Simulation summary

At the HSE06 hybrid DFT level, Sr2CeMnO6 (space group P21/c) shows a largest magnitude of the magnetisation integrated over one Mn-centred atomic sphere of 2.67 Bohr magnetons.